{"compound": "EuInAlGe2", "space_group": "P3m1", "method": "r²SCAN", "volume [Å³ per atom]": 24.0}
{"compound": "F5P", "space_group": "P6_3/mmc, no. 194", "system": "at 0.5 GPa", "method": "rVV10", "volume [Å³ per atom]": 12.7}
{"compound": "InO8Rh2ScZn2", "space_group": "C2/m, no. 12", "method": "HSEsol", "hole mass (harmonic mean over directions) [m_e]": 1.650, "shear modulus (Hill average) [GPa]": 66.26, "Young's modulus (Hill average) [GPa]": 178.1, "highest zone-centre vibration of the computed cell [cm⁻¹]": 667.5, "energy of mixing from ScZnRhO4 and InZnRhO4 in the Imma structure [meV/atom]": 3.645, "Poisson's ratio (Hill average)": 0.344}
{"compound": "GaIn2Zr", "space_group": "I4/mmm, no. 139", "method": "PET-OMAD-S (machine-learned potential)", "formation energy [eV per atom]": -0.38}
{"compound": "AuNbTiZr", "space_group": "P4mm, no. 99", "method": "HSE06", "volume [Å³ per atom]": 18.5}
{"compound": "LaLuP2", "space_group": "R-3m, no. 166", "method": "HSE06", "calculated band gap [eV]": 0.00}
{"compound": "ClLuO4Sb2", "space_group": "P4/mmm, no. 123", "system": "+2.4% biaxial strain in the (100) plane, other dimensions held", "method": "MS0", "energy relative to the unstrained cell [meV/atom]": 6.299, "mean in-plane stress, positive in tension [GPa]": 3.161}
{"compound": "Be2HgS4Zn", "space_group": "P-42m, no. 111", "method": "PBEsol", "remark": "without LO-TO splitting", "highest zone-center phonon frequency [cm⁻¹]": 539}
{"compound": "Sn5SiC2", "space_group": "R3m", "method": "r²SCAN", "remark": "without LO-TO splitting", "highest zone-center phonon frequency [cm⁻¹]": 582}
{"compound": "AuPd2Sn", "space_group": "P4/mmm, no. 123", "method": "N12", "remark": "doubtful: it relaxed to a cell whose proportions differ from the given one's by over 8%", "volume [Å³ per atom]": 16.7}
{"compound": "IN3Rb2", "space_group": "P4/mbm, no. 127", "method": "r2SCAN+D3(BJ)", "volume [Å³ per atom]": 25.8}
{"compound": "As3Ga8PSb4", "space_group": "R3m, no. 160", "method": "r²SCAN", "lowest optical phonon at the zone centre (negative if imaginary) [cm⁻¹]": 28.10, "mean lattice thermal conductivity at 300 K [W/(m K)]": 17.58, "lattice thermal conductivity across the c axis at 300 K [W/(m K)]": 20.18, "lattice thermal conductivity along the c axis at 300 K [W/(m K)]": 12.39, "mean lattice thermal conductivity at 300 K with a single isotope of each element [W/(m K)]": 17.93}